First-principles data

thorite (ThSiO4), (100) face by r2SCAN -> surface energy 0.91 J m-2
cubic FeIn15P16 [I-43m] by r2SCAN+rVV10 -> crystal density 4.71 g/cm³, decomposition energy (negative if stable) 49 meV/atom, cohesive energy E_c 3.48 eV atom⁻¹
monoclinic Sb2SeS2 [P21/m] by r2SCAN+rVV10 -> ΔE_f -0.28 eV atom⁻¹
monoclinic Cu4BeSi2S7 [Cc], (010) face by r2SCAN -> ionisation energy 4.81 eV
orthorhombic Ti3Co4Be7Si [Immm], (110) face, treated as non-magnetic by r2SCAN -> surface energy 2.47 J m-2
rhombohedral Y2GeTe4 [R-3m] by r2SCAN+rVV10 -> B_0 30 GPa
triclinic Co16MoO6(TeO4)(TeO6)3(TeO3)3 [P1] by r2SCAN+U+rVV10 -> net spin moment 0.20 Bohr magnetons per atom
CaAl2SiN4 [P21] by HSE06 -> computed minimum direct band gap 4.14 eV
monoclinic ZnAl2SiN4 [Cm] by r2SCAN -> net spin moment 0.00 Bohr magnetons per atom
monoclinic AsSeCl [P21/c] by r2SCAN+rVV10 -> G 7 GPa, tensile modulus 18 GPa
cubic double perovskite Ba2CaMoO6 by r2SCAN -> ΔE_f -2.96 eV atom⁻¹
rhombohedral HgCd4Te5 [R3m] by r2SCAN+rVV10 -> ΔE_f -0.44 eV atom⁻¹
cubic BaSrAlTaO6 [F-43m], (210) face by r2SCAN -> surface energy 1.45 J m-2
tetragonal GeS2 [P42/nmc], (001) face by r2SCAN+rVV10 -> ionisation energy 5.94 eV
cubic Bi2O3 [Pa-3] by r2SCAN -> net spin moment 0.00 Bohr magnetons per atom
Ir2Al [P2/m], neutral Ir vacancy, Ir-rich by r2SCAN -> formation enthalpy 1.77 eV
TlInCl2 [P4mm], (100) surface by r2SCAN+rVV10 -> surface energy 0.28 J m-2
tetragonal Ba2LuSi2O6F3 [P4/mmm] by an estimate of Ce³⁺'s light (r2SCAN+U ΔSCF and a learned potential's force constants) -> estimated Stokes shift for trivalent cerium 0.10 eV, estimated spectral width of each of the two luminescence bands of trivalent cerium at 300 K 133 meV
adamite (Zn2(AsO4)(OH)) by r2SCAN -> G 36 GPa, tensile modulus 95 GPa
Cd2Ga3As3Se2 [Imm2] by r2SCAN+rVV10 -> ΔE_f -0.53 eV atom⁻¹
triclinic Rb11La8Ta12O47(OH) [P1] by HSE06 -> volume 18.8 Å3/atom
tetragonal Mn2Fe [I4/mmm] by r2SCAN -> ΔE_f 0.08 eV atom⁻¹
orthorhombic K2UW2O10 [Pnma] by HSE06 -> computed minimum direct band gap 4.07 eV
Ba6Y6CoPd24Zn8 [Pm-3m] by r2SCAN -> B_0 80 GPa